Simulation summary

formula  symmetry  functional  result
ScPdCu  Cmcm  r²SCAN  Sc 3d partial density of states at the Fermi level per eV per Sc atom 0.93; Pd 4d partial density of states at the Fermi level per eV per Pd atom 0.11; Cu 3d partial density of states at the Fermi level per eV per Cu atom 0.19
BaSrAu  Pbca, orthorhombic  r²SCAN  Ba 5d partial density of states at the Fermi level per eV per Ba atom 1.18; Sr 4d partial density of states at the Fermi level per eV per Sr atom 0.79; Au 5d partial density of states at the Fermi level per eV per Au atom 0.041
Ni4GaB  Immm, orthorhombic  r²SCAN  Ni 3d partial density of states at the Fermi level per eV per Ni atom 0.66; Ga 4s partial density of states at the Fermi level per eV per Ga atom 0.035; Ga 4p partial density of states at the Fermi level per eV per Ga atom 0.30; B 2p partial density of states at the Fermi level per eV per B atom 0.23
PrTe2Se  Cmcm, orthorhombic  r2SCAN+rVV10  Pr 5d partial density of states at the Fermi level per eV per Pr atom 0.025; Te 5s partial density of states at the Fermi level per eV per Te atom 0.025; Te 5p partial density of states at the Fermi level per eV per Te atom 0.26; Se 4p partial density of states at the Fermi level per eV per Se atom 0.023
AcPdSi3  I4mm, tetragonal  r²SCAN  Ac 6d partial density of states at the Fermi level per eV per Ac atom 0.18; Ac 5f partial density of states at the Fermi level per eV per Ac atom 0.090; Pd 4d partial density of states at the Fermi level per eV per Pd atom 0.11; Si 3p partial density of states at the Fermi level per eV per Si atom 0.19
Zr8Sn4CN3  P-3m1, trigonal  r²SCAN  Zr 4d partial density of states at the Fermi level per eV per Zr atom 0.57; Sn 5s partial density of states at the Fermi level per eV per Sn atom 0.031; Sn 5p partial density of states at the Fermi level per eV per Sn atom 0.22; C 2p partial density of states at the Fermi level per eV per C atom 0.054; N 2p partial density of states at the Fermi level per eV per N atom 0.091
Ta3V8Mo  P3m1, trigonal  r²SCAN  Ta 5d partial density of states at the Fermi level per eV per Ta atom 0.21; V 3d partial density of states at the Fermi level per eV per V atom 0.59; Mo 4d partial density of states at the Fermi level per eV per Mo atom 0.24
ordered Zr0.25Ti0.75Ru  Pmmm, orthorhombic  r²SCAN  Zr 4d partial density of states at the Fermi level per eV per Zr atom 0.19; Ti 3d partial density of states at the Fermi level per eV per Ti atom 0.28; Ru 4d partial density of states at the Fermi level per eV per Ru atom 0.13
Ti3WNi2  P4/mmm, tetragonal  r²SCAN  Ti 3d partial density of states at the Fermi level per eV per Ti atom 1.14; W 5d partial density of states at the Fermi level per eV per W atom 0.65; Ni 3d partial density of states at the Fermi level per eV per Ni atom 0.71
RhHf2N2  I4/mmm  r²SCAN  Rh 4d partial density of states at the Fermi level per eV per Rh atom 0.51; Hf 5d partial density of states at the Fermi level per eV per Hf atom 0.30; N 2p partial density of states at the Fermi level per eV per N atom 0.038
Hf2AgIn3  P4/mmm, tetragonal  r²SCAN  Hf 5d partial density of states at the Fermi level per eV per Hf atom 0.85; Ag 4d partial density of states at the Fermi level per eV per Ag atom 0.048; In 5s partial density of states at the Fermi level per eV per In atom 0.039; In 5p partial density of states at the Fermi level per eV per In atom 0.25
ZrFeAl4  Pmma, orthorhombic  r²SCAN  Zr 4d partial density of states at the Fermi level per eV per Zr atom 0.82; Fe 3d partial density of states at the Fermi level per eV per Fe atom 0.57; Al 3p partial density of states at the Fermi level per eV per Al atom 0.12